Simulation summary

compound, symmetry, system, measured, method, remark, result
ordered ZrS1.5Se0.5, #156, -, -, DFT (LDA), -, volume 21.7 Å³/atom
Mn3CuO4, #166, -, -, DFT-PBEsol, -, volume 10.0 Å³/atom
YAgSe2, #19, -, -, DFT-HSE06, -, computed band gap 2.08 eV
Ge2SiN4, Cc, -2.4% biaxial strain in the (001) plane, -, DFT-PBEsol, -, volume 10.3 Å³/atom
antiperovskite Sc3InC, #221, -, -, WC, doubtful, density of states within about 0.2 eV of the Fermi level 0.153 states/eV per atom
PbCdSeTe, #160, uniaxial [11-20] strain of -1.5%, -, DFT-PBEsol, -, volume 27.5 Å³/atom
MgGd2Ge2, #127, uniaxial [001] strain of +1.5%, -, DFT-PBE, -, "density of states within about 0.2 eV of the Fermi level 0.356 states/eV per atom; spin polarisation near the Fermi level -6.28 %; largest spin moment on one atom 6.813 μB; energy relative to the unstrained cell 1.539 meV/atom; uniaxial stress, positive in tension 1.399 GPa"
Ti, #225, -, "Ti (P63/mmc): shear modulus = 43.8 GPa (293 K), Poisson's ratio = 0.31 (polycrystal, 298 K, typical value, isotropic); Ti (hcp, P63/mmc): Young's modulus = 117 GPa", EAM (force field), -, shear modulus (Hill average) 34.01 GPa; Young's modulus (Hill average) 91.49 GPa; elastic constant C11 119.8 GPa; elastic constant C12 87.77 GPa; elastic constant C44 55.96 GPa; Poisson's ratio (Hill average) 0.345